Simulation summary

* Re2GaAlSi2 (P4mm): r²SCAN, under hydrostatic pressure bulk modulus under hydrostatic pressure 223 GPa